Calculated properties

We ran DFT (r2SCAN) on the (001) surface of CaZn2Si2 in I4/mmm (ending in half a plane of Ca over Si) and found that its tensile surface stress τ averaged over in-plane directions is 3.0 N/m. When the (1-10) surface of SrP15 in P-1 (ending in half a plane of Sr over P) is calculated with r2SCAN+rVV10, the tensile surface stress τ averaged over in-plane directions is -0.1 N/m. When the (10-11) surface of La5Sb3Br in P63/mcm (ending in half a plane of Br over La) is calculated with r2SCAN+rVV10, the tensile surface stress τ averaged over in-plane directions is 0.6 N/m. We ran r2SCAN+rVV10 on a (111) slab of tetragonal YTe₂ in No. 129 (Y termination above Te) and found that its tensile surface stress τ averaged over in-plane directions is 1.7 N/m. We ran DFT (r2SCAN) on the (101) surface of La2Au in Pnma (ending in La over Au) and found that its tensile surface stress τ averaged over in-plane directions is 1.2 N/m. We ran r2SCAN+rVV10 on a (101) slab of tetragonal LaSbS in No. 129 (S termination above Sb) and found that its tensile surface stress τ averaged over in-plane directions is 0.8 N/m. We ran DFT (r2SCAN) on a (210) slab of orthorhombic ZrVP in No. 62 (P termination above Zr) and found that its tensile surface stress τ averaged over in-plane directions is 1.5 N/m. When a (100) slab of monoclinic NiIr in No. 12 (NiIr termination above NiIr) is calculated with DFT (r2SCAN), the tensile surface stress τ averaged over in-plane directions is 4.0 N/m.